DFT results

Formula	Symmetry	experiment	Method	Result
ordered Mg₀.₅Hg₀.₂₅Zn₀.₂₅S	#121	-	HSE06	theoretical minimum direct energy gap 2.83 eV; bandgap calculated with spin–orbit coupling (SOC) 2.81 eV
MgBe₂N₂	#164	-	HSE06	theoretical minimum direct energy gap 6.60 eV
Ag₂SnSeS₂	#36	-	r²SCAN	theoretical minimum direct energy gap 0.45 eV
Ba₄OF₆	#137	-	r²SCAN	theoretical minimum direct energy gap 3.99 eV
Sc₂O₂Se	#194	-	HSE06	theoretical minimum direct energy gap 2.81 eV
MgPt₃O₆	#65	-	HSE06	theoretical minimum direct energy gap 1.37 eV
BaZnO₂	#152	-	r2SCANh	theoretical minimum direct energy gap 3.72 eV; density ρ 5.83 g/cm³; energy relative to competing phases -12 meV per atom
orthorhombic CaTiO3	Pnma	smallest direct gap = 3.5 eV (orthorhombic perovskite, Gamma-Gamma, approximate)	HSE06	theoretical minimum direct energy gap 3.92 eV